DFT results

molybdenum vanadium sulfide MoVS4 (space group P-6m2), (0001) biaxial strain, ε∥ = -3.6%, ε⊥ = 0
functional: optB88-vdW
density of states within about 0.2 eV of the Fermi level: 0.421 states/eV per atom
spin polarisation near the Fermi level: -13.52 %
largest spin moment on one atom: 0.384 μB

Hf-Ti-Mo compound HfTiMo2 (space group P2/m), under 1.5 GPa pressure
functional: DFT (PBEsol)
density of states within about 0.2 eV of the Fermi level: 1.087 states/eV per atom

nickel silicide NiSi2 (space group Fm-3m)
functional: DFT (PBE)
density of states within about 0.2 eV of the Fermi level: 0.294 states/eV per atom
mean Fermi velocity: 6.626 10⁵ m/s

Cu2PbSnTe4 (space group I-4), +0.8% biaxial strain in the (100) plane
functional: DFT (PBEsol)
density of states within about 0.2 eV of the Fermi level: 0.463 states/eV per atom
energy relative to the unstrained cell: 0.263 meV/atom
mean in-plane stress, positive in tension: 0.178 GPa

Ni-Cu-Al compound NiCuAl (space group I4mm)
functional: DFT-LDA
density of states within about 0.2 eV of the Fermi level: 0.434 states/eV per atom
mean Fermi velocity: 6.774 10⁵ m/s

lonsdaleite-type Sn
functional: r2SCAN meta-GGA
remark: doubtful
density of states within about 0.2 eV of the Fermi level: 0.022 states/eV per atom

calcium hafnium nickel silicide CaHfNi4Si4 (space group C2/m), -1% strain applied along the [100] axis
functional: DFT (PBE)
density of states within about 0.2 eV of the Fermi level: 0.586 states/eV per atom

VWS3Se (space group P3m1), biaxially strained by +1.6% in the (0001) plane
functional: optB88-vdW
density of states within about 0.2 eV of the Fermi level: 0.262 states/eV per atom
spin polarisation near the Fermi level: -42.72 %
largest spin moment on one atom: 0.770 μB

Ca-Ga compound CaGa2 (space group P6/mmm)
functional: PBE+D3
density of states within about 0.2 eV of the Fermi level: 0.449 states/eV per atom
mean Fermi velocity: 6.916 10⁵ m/s

Ni3PtGeSi3 (space group Pm), uniaxial strain ∥ [001]: +3%, transverse dimensions constant
functional: r2SCAN meta-GGA
density of states within about 0.2 eV of the Fermi level: 0.341 states/eV per atom
energy relative to the unstrained cell: 8.473 meV/atom
uniaxial stress, positive in tension: 6.507 GPa

fcc Fe (space group Fm-3m)
functional: LAK
remark: not the ground state
density of states within about 0.2 eV of the Fermi level: 0.747 states/eV per atom
mean Fermi velocity: 4.861 10⁵ m/s
spin polarisation near the Fermi level: -66.66 %
largest spin moment on one atom: 3.017 μB
lab value: ordered moment 0.7 μB (γ (fcc), for Fe, approximate, metastable γ-Fe at low temperature)

CrTiCSi (space group R3m), under 6 GPa pressure
functional: r2SCAN meta-GGA
density of states within about 0.2 eV of the Fermi level: 0.873 states/eV per atom
mean Fermi velocity: 2.443 10⁵ m/s

zinc scandium sulfide ZnSc2S4, atomically thin sheet, fixed ZnAl2S4 cell
functional: DFT (PBEsol)
density of states within about 0.2 eV of the Fermi level: 0.327 states/eV per atom

hafnium niobium nitride Hf3NbN4 (space group Pm-3m)
functional: DFT (PBEsol)
density of states within about 0.2 eV of the Fermi level: 0.378 states/eV per atom

Pd-Sn compound Pd3Sn (space group Pmmn)
functional: DFT (PBEsol)
density of states within about 0.2 eV of the Fermi level: 0.370 states/eV per atom

VGeSi (space group Fdd2), +1.5% strain applied along the [100] axis
functional: DFT-LDA
density of states within about 0.2 eV of the Fermi level: 0.642 states/eV per atom